Calculated properties

Task: estimate the HSE result for TiVO4 (P2_12_12_1, orthorhombic) (remark: doubtful: it includes the strain energy of another functional's geometry).
Answer: energy of mixing from TiO2 and VO2 in the Pbca structure 8.049 meV/atom